DFT results

| Compound | Theory | Remark | Harmonic-oscillator adsorption free energy at 10 Pa, 200 °C [eV] | Harmonic-oscillator adsorption free energy at 10 Pa, 300 °C [eV] | Harmonic-oscillator adsorption free energy at 10 Pa, 400 °C [eV] |
|---|---|---|---|---|---|
| NH$_{3}$ adsorbate on Mo(111) | rev-vdW-DF2 | this method missed its lab check on binding energies | 0.00 | 0.21 | 0.42 |
| HF adsorbate on Rh(211) | rev-vdW-DF2 | this method missed its lab check on binding energies | 0.61 | 0.81 | 1.00 |